DFT results

| crystal | system | method | remark | result |
|---|---|---|---|---|
| bare, unpassivated (100) TiN | surface Ti atom (bonded to H and 5 N; 0.1 Å below the adsorbate-free surface's top heavy atom) beside reacted SiH3Cl (split into SiH3 (on N and Ti) and Cl (on Ti)), coverage 0.86 × 10¹⁴ cm⁻² | PBEsol ΔSCF on r2SCAN+rVV10 geometries | its lab check passed, but had no case like this; its calibration, in a metal, may not carry over; other products may be lower | core-level Ti 2p3/2 binding energy (from the Fermi level, calibrated to one measured line) 454.69 eV |
| clean Ti(0001) | surface Ti atom (bonded to 2 H and 11 Ti; 0.3 Å below the adsorbate-free surface's top heavy atom) beside reacted SiMe3(NHSiMe3) (split into C6H12NSi2 (on Ti) and 7 × H (on Ti)), coverage 0.84 × 10¹⁴ cm⁻² | PBEsol ΔSCF on r2SCAN+rVV10 geometries | its lab check passed, but had no case like this; other products may be lower | core-level Ti 2p3/2 binding energy (from the Fermi level, calibrated to one measured line) 453.35 eV; core-level Ti 2p3/2 binding-energy shift (relative to the substrate's own line) -0.39 eV |
| metal-insulator-metal stack of monoclinic (010) ZrO2 with (001) TiN electrodes and an additional oxygen dose of 5.5 × 10¹⁴ atoms/cm² | Ti atom (bonded to 5 N at 2.07 to 2.16 Å; 2.2 Å from the defect's centre; 4.3 Å into the electrode from the electrode's other outer plane) at an N vacancy (4.3 Å into the electrode from the electrode's outer plane) in a stack | LAK ΔSCF on r2SCAN geometries | atoms' shifts narrowly missed their lab check; one small model of the interface | core-level Ti 2p3/2 binding energy (from the Fermi level, calibrated to one measured line) 454.69 eV; core-level Ti 2p binding-energy shift (relative to the mean line inside the electrode without the defect) -0.23 eV |
| OH-terminated anatase TiO2(001) (4.7 terminal OH nm⁻²) | surface Ti atom (bonded to 5 O, and to N of the adsorbate; 1.6 Å below the adsorbate-free surface's top heavy atom) beside intact adsorbed aniline, coverage 0.78 × 10¹⁴ cm⁻² | PBEsol ΔSCF on r2SCAN+rVV10 geometries | the real surface's full reconstruction is left out; its calibration, in a metal, may not carry over; less sure, as electrons probably drifted into a level that the hole pulls down; less sure for a transition metal in a compound | core-level Ti 2p3/2 binding energy (from the vacuum level of the adsorbate-free surface, calibrated to one measured line) 462.85 eV |
| clean C54-TiSi2(001) | surface Ti atom (bonded to H and 8 Si; level with the adsorbate-free surface's top heavy atom) beside intact adsorbed SiH(NMe2)3, coverage 0.64 × 10¹⁴ cm⁻² | r2SCAN ΔSCF on r2SCAN+rVV10 geometries | its lab check passed, but had no case like this; the thin slab distorts; the surface is metastable, as it has a lower form; its calibration, in a metal, may not carry over | core-level Ti 2p3/2 binding energy (from the Fermi level, calibrated to one measured line) 453.82 eV |